DFT results

1. amorphous Al–Hf–Si–Zr–O–N (12.7 at.% Al, 8.7 at.% Hf, 8.7 at.% Si, 6.2 at.% Zr, 57.9 at.% O and 5.7 at.% N): r²SCAN+rVV10 (remark: a learned potential made the glass) harmonic heat capacity at 500 K 0.566 J g⁻¹ K⁻¹, harmonic heat capacity at 600 K 0.594 J g⁻¹ K⁻¹
2. amorphous Ba15.4Hf11.5Zr11.5O61.5: r²SCAN+rVV10 (remark: a learned potential made the glass) Cahill minimum lattice thermal conductivity at 300 K 0.69 W m-1 K-1, Cahill minimum lattice thermal conductivity κ_min at high temperature 0.74 W m-1 K-1, compressional wave velocity 4.23 km s⁻¹, transverse sound velocity 2.18 km s⁻¹
3. amorphous Si–Y–Al–O–N (16 at.% Si, 11.4 at.% Y, 10.7 at.% Al, 55 at.% O and 6.8 at.% N): r²SCAN (remark: a learned potential made the glass) ΔEf -3.023 eV per atom
4. amorphous La2Hf2O7, Y(La), site-to-site average: HSE06 (remark: this method missed its lab check; a learned potential made the glass; only 2 of 6 sites gave a value) ε_vert(-1→0) − E_VBM 3.52 eV, vertical (Franck–Condon) -1 → 0 transition level below the CBM 1.77 eV